At the DFT-r2SCAN level, the 10 O atoms (those within 4 Å of the defect) at an O vacancy (charge +2; the missing O was bonded to 2 In and 2 Zn; nearest metals In at 2.2 Å, Zn at 2.3 Å, Zn at 2.4 Å, In at 2.5 Å and In at 3.4 Å) in amorphous In-Ga-Zn oxide (In:Ga:Zn = 4:2:3) (remark: not checked against measurements; a learned potential made the glass; without the cell's charged background, about 0.2 eV higher per unit of positive charge) shows a mean initial-state ΔE$_B$(O 1s) relative to the same atoms with no defect of 0.34 eV.
At the DFT-r2SCAN level, Co substituting for Sc at the Σ5 (210)[001] symmetric tilt grain boundary in L1_2-Al$_3$Sc (substituting on the most compressed Sc site, one solute atom per 1.12 nm²) (remark: not checked against measurements; the solute relaxes over 1 Å off that site) shows a bulk-to-segregation-site energy difference for the solute, substitutional in bulk Al$_3$Sc as reference (negative = exothermic segregation) of -1.09 eV.
According to transition-state theory on HSE06-D3(BJ)//r2SCAN+rVV10, H2 adsorbed on amorphous Si$_3$N$_4$ at coverages of 4.3 NH$_2$/nm² and 4.3 NH/nm² after conversion of one N-H* site to N-MoF$_5$* by MoF$_6$ with release of HF (1.16 nm² cell) (remark: not checked against measurements; one patch of a glass that a learned potential made; the precursor's own reaction is doubtful; the slab has a lower form) has an Arrhenius parameter E$_a$ of molecular desorption at 250 °C of 0.01 eV, a base-10 logarithm of the rate constant for desorption of the intact molecule in s⁻¹ at 150 °C of 12.4, a base-10 logarithm of the rate constant for desorption of the intact molecule in s⁻¹ at 250 °C of 12.5, a base-10 logarithm of the rate constant for desorption of the intact molecule in s⁻¹ at 350 °C of 12.5 and a base-10 logarithm of the rate constant for desorption of the intact molecule in s⁻¹ at 450 °C of 12.5.
At the LAK level, N substituting for O in a stack of amorphous HfO$_2$ sandwiched between TaN(001) electrodes, with 4.8 nm⁻² of excess O (2.1 Å from the electrode's outer plane at interface 1, at a site bonded to 2 Hf + 1 Ta, 8.0×10¹³ per cm²) (remark: one site in one model) shows a defect-induced gain in Bader electrons of the electrode of -0.34 and a nitrogen Bader charge of -1.62 e.